Simulation summary

| Compound | System | Method | Remark | log10(k_forward [s⁻¹]), ZPE included, at 125 °C | log10(k_forward [s⁻¹]), ZPE included, at 400 °C |
|---|---|---|---|---|---|
| an N dangling bond (backed by three Ga) near the interface of Si3N4 on the polar faces of Al0.25Ga0.75N | 0.9 Å into the Al0.25Ga0.75N from interface 2, the N face, (000-1), of Al0.25Ga0.75N against Si3N4, total charge 0, reaction: N-H + H′2 → N-H′ + HH′ | HISS + transition-state theory with a kT/h prefactor | one path at one site in one model; an end point may not be fully relaxed; more than one step, with one saddle converged; not checked against measurements | 1.3 | 6.3 |